When a recoiling Te atom in Sb2Te3 (tetradymite structure, bonded to 6 Sb, 140-atom cell at 0 K, at r2SCAN+rVV10's lattice, kicked along [0.61 -1 0.39 -0.08], 37° from pointing at a bonded neighbour, on a line that passes 1.6 Å from the Te atom 4.0 Å ahead, one trajectory after a recoil of 20.6 eV) is calculated with PBEsol on r²SCAN geometries (remark: not checked against measurements), the maximum potential energy along the trajectory relative to the perfect crystal is 13.68 eV. When a lattice Si atom given an initial recoil energy in silicon carbide in P6_3mc (4H polytype, PKA on one of the polytype's inequivalent sites, bonded to 4 C, 192-atom supercell at 0 K, recoil about 3° from [11-20] and 37° from a bond to a neighbour, impact parameter 0.2 Å with the Si atom 3.1 Å ahead, single trajectory at 56.3 eV recoil energy) is calculated with RPBE on r²SCAN geometries (remark: not checked against measurements), the maximum potential energy along the trajectory relative to the perfect crystal is 42.36 eV. We ran DFT-r2SCAN on a recoiling W atom in WSe2 (2H polytype, bonded to 6 Se, 150-atom cell at 0 K, at r2SCAN+rVV10's lattice, kicked along [1 -0.71 -0.29 -0.73], 24° from pointing at a bonded neighbour, on a line that passes 1.0 Å from the Se atom 2.3 Å ahead, one trajectory after a recoil of 27.1 eV) (remark: not checked against measurements) and found that its maximum potential energy along the trajectory relative to the perfect crystal is 20.95 eV. We ran r²SCAN molecular dynamics on a recoiling N atom in Si2N2O (sinoite structure, axes c < b < a, bonded to 3 Si, 200-atom cell at 0 K, kicked about 3° off [001], 63° from pointing at a bonded neighbour, on a line that passes 0.2 Å from the N atom 4.8 Å ahead, one trajectory after a recoil of 61.6 eV) and found that its excess potential energy over the defect-free crystal at t = 293.65 fs is 32.17 eV and its excess potential energy over the defect-free crystal at t = 437.34 fs is 23.66 eV. When a lattice Hf atom given an initial recoil energy in hafnium oxide (monoclinic baddeleyite, a < b < c, β = 99°, bonded to 7 O, 192-atom supercell at 0 K, recoil along [-0.66 0.46 -1], 10° from pointing at a bonded neighbour, impact parameter 0.4 Å to the O atom 2.2 Å ahead, single trajectory at 61.6 eV recoil energy) is calculated with r²SCAN molecular dynamics, the excess potential energy over the defect-free crystal at t = 1043.43 fs is 18.14 eV. We ran r²SCAN molecular dynamics on a lattice Ga atom given an initial recoil energy in gallium antimonide in F-43m (E_recoil = 11.9 eV, single run, T = 0 K, N = 144 atoms, CN = 4 (Sb), PKA direction [1 1 0.17], 28° off the PKA→Sb bond vector, impact parameter b = 0.5 Å to Ga 4.3 Å ahead) and found that its excess potential energy over the defect-free crystal at t = 57.33 fs is 3.86 eV, its excess potential energy over the defect-free crystal at t = 89.05 fs is 6.04 eV, its excess potential energy over the defect-free crystal at t = 132.29 fs is 8.49 eV, its excess potential energy over the defect-free crystal at t = 199.79 fs is 9.91 eV, its excess potential energy over the defect-free crystal at t = 289.79 fs is 7.95 eV and its excess potential energy over the defect-free crystal at t = 439.79 fs is 6.83 eV. We ran r²SCAN molecular dynamics on a lattice Sb atom given an initial recoil energy in aluminum antimonide in F-43m (E_PKA = 14.3 eV, one run, T = 0 K, 144 atoms, CN = 4 (Al), initial velocity along [1 0.08 0.09], 55° off the PKA→bonded neighbor vector, impact parameter b = 1.6 Å to Al 4.9 Å ahead) and found that its excess potential energy over the defect-free crystal at t = 7.57 fs is 0.55 eV, its excess potential energy over the defect-free crystal at t = 9.98 fs is 0.91 eV, its excess potential energy over the defect-free crystal at t = 14.91 fs is 1.74 eV, its excess potential energy over the defect-free crystal at t = 22.69 fs is 2.88 eV, its excess potential energy over the defect-free crystal at t = 33.96 fs is 4.08 eV and its excess potential energy over the defect-free crystal at t = 53.07 fs is 6.55 eV. When a lattice Ga atom given an initial recoil energy in InGaAs2 (single 15.7 eV PKA trajectory in CuAu-ordered zinc blende, 144-atom cell, T = 0 K, struck atom bonded to 4 As, kick [-0.61 -1 0.69] at 12° from the nearest bond, line passing 0.5 Å from the As atom 2.4 Å ahead) is calculated with HSE06 on r²SCAN geometries (remark: not checked against measurements), the maximum potential energy along the trajectory relative to the perfect crystal is 13.06 eV. We ran r²SCAN molecular dynamics on a recoiling Al atom in AlF3 (α-AlF3 structure, bonded to 6 F, 176-atom cell at 0 K, kicked along [1 -0.14 -0.86 -0.18], 22° from pointing at a bonded neighbour, on a line that passes 0.5 Å from the F atom 4.1 Å ahead, one trajectory after a recoil of 56.3 eV) and found that its excess potential energy over the defect-free crystal at t = 405.87 fs is 17.17 eV and its excess potential energy over the defect-free crystal at t = 609.49 fs is 12.79 eV. We ran PBEsol on r²SCAN geometries on a recoiling Mo atom in MoS2 (2H polytype, bonded to 6 S, 150-atom cell at 0 K, at r2SCAN+rVV10's lattice, kicked about 3° off [-1010], 38° from pointing at a bonded neighbour, on a line that passes 1.5 Å from the S atom 1.9 Å ahead, one trajectory after a recoil of 42.8 eV) (remark: not checked against measurements) and found that its maximum potential energy along the trajectory relative to the perfect crystal is 31.76 eV.